HfZr2Ni4As4 (space group Pm), on the lattice of HfZr2Pd4As4
functional: PBEsol
reflectivity at 589 nm: 49.23 %
n at 589 nm: 3.318
optical extinction coefficient at a wavelength of 589 nm: 2.738
n at 193 nm: 1.817
optical extinction coefficient at a wavelength of 193 nm: 2.313

Cd3SeTe2 (space group I4/mmm)
functional: r2SCAN
reflectivity at 589 nm: 35.42 %
n at 589 nm: 3.836
optical extinction coefficient at a wavelength of 589 nm: 0.611
n at 193 nm: 1.102
optical extinction coefficient at a wavelength of 193 nm: 1.585

Rb2GeClBr3 (space group Immm), on the lattice of Cs2GeClBr3
functional: PBEsol
remark: doubtful
reflectivity at 589 nm: 15.88 %
optical extinction coefficient at a wavelength of 589 nm: 0.284

Fe5Al3 (space group Cmmm), +0.75% uniaxial strain along [001]
functional: r2SCAN
remark: doubtful: it relaxed to a cell whose proportions differ from the given one's by over 8%
reflectivity at 589 nm: 50.27 %
n at 589 nm: 3.003
optical extinction coefficient at a wavelength of 589 nm: 2.852
n at 193 nm: 1.887
optical extinction coefficient at a wavelength of 193 nm: 2.024

Au3AgIn5 (space group I-4m2)
functional: SCAN+rVV10
reflectivity at 589 nm: 65.24 %
n at 589 nm: 2.066
optical extinction coefficient at a wavelength of 589 nm: 3.791
n at 193 nm: 0.794
optical extinction coefficient at a wavelength of 193 nm: 1.587

Pb5S2SeTe2 (space group I4mm)
functional: HSE06
reflectivity at 589 nm: 47.73 %
n at 589 nm: 5.024
optical extinction coefficient at a wavelength of 589 nm: 1.468
n at 193 nm: 1.105
optical extinction coefficient at a wavelength of 193 nm: 1.677

NiGaO3 (space group P63/mmc), on the lattice of MnGaO3
functional: r2SCAN
reflectivity at 589 nm: 22.11 %
n at 589 nm: 1.609
optical extinction coefficient at a wavelength of 589 nm: 1.207
n at 193 nm: 1.347
optical extinction coefficient at a wavelength of 193 nm: 0.739

CuMoO4 (space group P4/nbm)
functional: MS-PBEl
reflectivity at 589 nm: 22.74 %
n at 589 nm: 2.722
optical extinction coefficient at a wavelength of 589 nm: 0.489
n at 193 nm: 2.100
optical extinction coefficient at a wavelength of 193 nm: 1.416

Li8Ag (space group I4/mmm)
functional: r2SCAN
reflectivity at 589 nm: 93.01 %
n at 589 nm: 0.214
optical extinction coefficient at a wavelength of 589 nm: 3.284
n at 193 nm: 0.544
optical extinction coefficient at a wavelength of 193 nm: 0.868

AuGeSb (space group F-43m)
functional: r2SCAN
reflectivity at 589 nm: 65.36 %
n at 589 nm: 3.006
optical extinction coefficient at a wavelength of 589 nm: 4.320
optical extinction coefficient at a wavelength of 193 nm: 2.232

VW2 (space group P21/m)
functional: LDA
reflectivity at 589 nm: 57.45 %
optical extinction coefficient at a wavelength of 589 nm: 3.562
n at 193 nm: 1.018
optical extinction coefficient at a wavelength of 193 nm: 3.051

Ni4Cu2InGa (space group I4/mmm)
functional: PBEsol
reflectivity at 589 nm: 57.12 %
n at 589 nm: 2.191
optical extinction coefficient at a wavelength of 589 nm: 3.203
n at 193 nm: 1.391
optical extinction coefficient at a wavelength of 193 nm: 1.966